Computed values

rev-vdW-DF2 gives PbSi$_2$C$_2$Sn (P3m1) a D$_{calc}$ of 6.666 g/cm^3, a mean distance to the closest neighbouring atom of 2.121 Å, an a-axis lattice constant of 3.156 Å, a c-axis length of 11.73 Å and a mean radius of the first coordination shell around the lead site of 2.814 Å. DFT-PBEsol predicts that ordered ZnSe$_{0.5}$Te$_{0.5}$ (P$\bar{4}$m2) has a D$_{calc}$ of 5.569 g/cm^3, a mean distance to the closest neighbouring atom of 2.508 Å, an a-axis lattice constant of 4.148 Å, a c-axis length of 5.846 Å and a ⟨d$_{NN}$⟩ (Zn site, 4-fold coordination) of 2.539 Å. DFT-PBE predicts that ordered Si$_{0.375}$Ge$_{0.625}$ (P$\bar{4}$3m) (+1% biaxial strain in the (001) plane) has a D$_{calc}$ of 4.069 g/cm^3, a mean distance to the closest neighbouring atom of 2.452 Å, a smallest first-neighbour distance of silicon of 2.447 Å, a distance from Si to its farthest first-shell neighbor of 2.447 Å and a (001) out-of-plane strain of -0.733 %. DFT-PBEsol gives HfZrSe4 (Cmmm) a D$_{calc}$ of 6.335 g/cm^3, a mean distance to the closest neighbouring atom of 2.614 Å, an a-axis lattice constant of 9.018 Å, a lattice constant b of 9.026 Å, a c-axis length of 3.771 Å and a d$_{min}$(Zr–any atom) of 2.625 Å. DFT-r2SCAN gives ferroelectric orthorhombic HfO$_2$ a D$_{calc}$ of 10.61 g/cm^3, a mean distance to the closest neighbouring atom of 2.053 Å, an a-axis lattice constant of 5.222 Å, a lattice constant b of 5.009 Å, a c-axis length of 5.037 Å and a d$_{min}$(Hf–any atom) of 2.025 Å. In experiments on HfO2 (phase not stated), the density is 10.2 g/cm³. DFT-PBE gives ordered Ba$_{0.875}$Ca$_{0.125}$SnO$_3$ (Pm$\bar{3}$m) a D$_{calc}$ of 6.699 g/cm^3, a mean distance to the closest neighbouring atom of 2.252 Å, an a-axis lattice constant of 8.334 Å and a ⟨d$_{NN}$⟩ (Sn site, 6-fold coordination) of 2.084 Å. DFT-r2SCAN predicts that KLaSn2O6 (I-42m) has a D$_{calc}$ of 6.392 g/cm^3, a mean distance to the closest neighbouring atom of 2.167 Å, an a-axis lattice constant of 5.672 Å, a c-axis length of 8.260 Å and a ⟨d$_{NN}$⟩ (Sn site, 6-fold coordination) of 2.062 Å. DFT-r2SCAN gives Ga$_2$BeP$_2$S (P$\bar{6}$m2) a D$_{calc}$ of 3.520 g/cm^3, a mean distance to the closest neighbouring atom of 2.253 Å, an a-axis lattice constant of 3.752 Å, a c-axis length of 9.380 Å and a ⟨d$_{NN}$⟩ (Ga site, 6-fold coordination) of 2.568 Å. DFT-PBEsol predicts that Nb2Zr3Al (R32) has a D$_{calc}$ of 6.902 g/cm^3, a mean distance to the closest neighbouring atom of 2.996 Å, an a-axis lattice constant of 5.214 Å, a c-axis length of 14.91 Å and a ⟨d$_{NN}$⟩ (Nb site, 12-fold coordination) of 3.024 Å. DFT-PBEsol predicts that TaAlO$_4$ (P$\bar{4}$m2) has a D$_{calc}$ of 7.699 g/cm^3, a mean distance to the closest neighbouring atom of 1.913 Å, an a-axis lattice constant of 3.388 Å, a c-axis length of 5.109 Å and a ⟨d$_{NN}$⟩ (Al site, 4-fold coordination) of 1.914 Å. Experiment gives TaAlO4 (alumotantite, Pbcn) a density of 7.47 g/cm³. DFT-PBE gives ordered Mg$_{0.5}$Zn$_{0.5}$O (Pmn2$_1$) a D$_{calc}$ of 4.115 g/cm^3 and a mean distance to the closest neighbouring atom of 1.990 Å. DFT-PBE predicts that AlAuS$_2$ (C2/m) has a D$_{calc}$ of 6.630 g/cm^3, a mean distance to the closest neighbouring atom of 2.458 Å, an a-axis lattice constant of 6.163 Å, a lattice constant b of 3.526 Å, a c-axis length of 7.105 Å and a cell angle beta (conventional cell) of 110.8 °.